Computed values

r²SCAN+rVV10 run on KTe2F9 [P-1], (101) surface finished: specific surface energy = 0.25 J m⁻²
r²SCAN run on Al3Zr5C [P6_3/mcm, no. 193], (21-32)-oriented surface finished: specific surface energy = 1.94 J m⁻²
RPBE run on In2Bi [P63/mmc], (21-30) surface finished: specific surface energy = 0.21 J m⁻²
r²SCAN run on In2CdSiN4 [I-42m, no. 121], (101)-oriented surface finished: specific surface energy = 1.93 J m⁻²
r²SCAN run on V47HfN24 [Cm, no. 8], (111)-oriented surface finished: specific surface energy = 2.83 J m⁻²
r²SCAN run on Al4Ag8Tb [I4/mmm, no. 139], (100)-oriented surface finished: specific surface energy = 1.15 J m⁻²
r²SCAN run on Sn2AgP [R-3m, no. 166], (10-11)-oriented surface finished: specific surface energy = 0.53 J m⁻²
r²SCAN run on Na3AsSe3 [P2_13, no. 198], (111)-oriented surface finished: specific surface energy = 0.33 J m⁻²
r²SCAN run on InPd7 [I4/mmm, no. 139], (112)-oriented surface finished: specific surface energy = 1.56 J m⁻²
r²SCAN run on Al2AuNb [P4/mmm, no. 123], (212)-oriented surface finished: specific surface energy = 1.91 J m⁻²
r²SCAN run on TaDyN2 [Pnma, no. 62], (111)-oriented surface finished: specific surface energy = 1.82 J m⁻²
r²SCAN+rVV10 run on TlSc4S2 [Cmcm, no. 63], (023)-oriented surface finished: specific surface energy = 1.28 J m⁻²
r²SCAN run on Mo4W3Nb2 [P-3m1, no. 164], (10-11)-oriented surface finished: specific surface energy = 3.33 J m⁻²
r²SCAN+rVV10 run on LaAgSb2 [P4/nmm], (111) surface finished: specific surface energy = 0.98 J m⁻²
r²SCAN run on ZrSiPo [P4/nmm, no. 129], (001)-oriented surface finished: specific surface energy = 0.06 J m⁻²
r²SCAN run on Ag3Ge5P6 [I-43m, no. 217], (100)-oriented surface finished: specific surface energy = 0.91 J m⁻²
r²SCAN+rVV10 run on AlLa3O6 [Cmc2_1, no. 36], (110)-oriented surface finished: specific surface energy = 1.06 J m⁻²
r²SCAN run on Tb2Ni2Al [Immm], (112) surface, no spin finished: specific surface energy = 1.32 J m⁻²
r²SCAN run on Pt5Sc3 [P-62m, no. 189], (21-31)-oriented surface finished: specific surface energy = 1.62 J m⁻²
r²SCAN run on GaTi5Sb2 [I4/mcm, no. 140], (101)-oriented surface finished: specific surface energy = 1.65 J m⁻²
r²SCAN run on Sc2PdAl [P4/mmm], (102) surface finished: specific surface energy = 1.33 J m⁻²
r²SCAN+rVV10 run on SrInSnH [P3m1], (10-11) surface (remark: may be polar) finished: specific surface energy = 0.83 J m⁻²
r²SCAN run on Rh2HfGd [Fm-3m, no. 225], (331)-oriented surface finished: specific surface energy = 1.36 J m⁻²
r²SCAN run on Ti2NbC [C2/m], (101) surface finished: specific surface energy = 1.91 J m⁻²
r²SCAN run on velikite (SnHgCu2S4), (112)-oriented surface finished: specific surface energy = 0.44 J m⁻²
r²SCAN run on Hg3Rh2Sc3 [P-62m, no. 189], (21-31)-oriented surface finished: specific surface energy = 1.25 J m⁻²
r²SCAN+U+rVV10 run on NiSeO4 [Cmcm], (011) surface finished: specific surface energy = 0.82 J m⁻²
r²SCAN run on ordered Ga0.875Al0.125As [F-43m, no. 216], (311)-oriented surface finished: specific surface energy = 0.91 J m⁻²
LDA run on Cr4Mo5 [I4/mmm, no. 139], (101)-oriented surface, spin-paired calculation finished: specific surface energy = 3.46 J m⁻²
r²SCAN+rVV10 run on Rb3BP2 [C2/c, no. 15], (11-1)-oriented surface finished: specific surface energy = 0.29 J m⁻²
r²SCAN run on Hf5CSb3 [P6_3/mcm, no. 193], (11-22)-oriented surface finished: specific surface energy = 1.17 J m⁻²
r²SCAN+rVV10 run on GaGe6Te8 [R-3, no. 148], (0001)-oriented surface finished: specific surface energy = 0.19 J m⁻²